DFT results

With PBEsol (partly with r²SCAN force constants) + T-matrix and Boltzmann transport, we obtain for Ag substituting for C (Ag_C) in 3C-silicon carbide (defects of charge +3 at 1 × 10²⁰ cm⁻³, no scattering by free electrons or holes) (remark: the same calculation in r2SCAN missed its lab check on dopants that give free carriers; from a small supercell, whose images affect the defect strongly) a ⟨τ_ph-def⁻¹⟩ at 2 THz (mass difference only) of 1.2 ns⁻¹, a ⟨τ_ph-def⁻¹⟩ at 3 THz (mass difference only) of 9.5 ns⁻¹, a ⟨τ_ph-def⁻¹⟩ at 4 THz (mass difference only) of 73 ns⁻¹, a ⟨τ_ph-def⁻¹⟩ at 6 THz (mass difference only) of 250 ns⁻¹, a ⟨τ_ph-def⁻¹⟩ at 8 THz (mass difference only) of 78 ns⁻¹ and a ⟨τ_ph-def⁻¹⟩ at 12 THz (mass difference only) of 84 ns⁻¹.
With PBEsol (partly with r²SCAN force constants) + T-matrix and Boltzmann transport, we obtain for Sb substituting for Si (Sb_Si) in β-silicon nitride (P63/m, No. 176) (defects of charge +1 at 1 × 10²⁰ cm⁻³, no scattering by free electrons or holes) (remark: the same calculation in r2SCAN missed its lab check on dopants that give free carriers; this method makes the pure crystal's conductivity far too high) a ⟨τ_ph-def⁻¹⟩ at 2 THz (mass difference only) of 2.4 ns⁻¹, a ⟨τ_ph-def⁻¹⟩ at 3 THz (mass difference only) of 22 ns⁻¹, a ⟨τ_ph-def⁻¹⟩ at 4 THz (mass difference only) of 95 ns⁻¹, a ⟨τ_ph-def⁻¹⟩ at 6 THz (mass difference only) of 160 ns⁻¹, a ⟨τ_ph-def⁻¹⟩ at 8 THz (mass difference only) of 80 ns⁻¹ and a ⟨τ_ph-def⁻¹⟩ at 12 THz (mass difference only) of 62 ns⁻¹.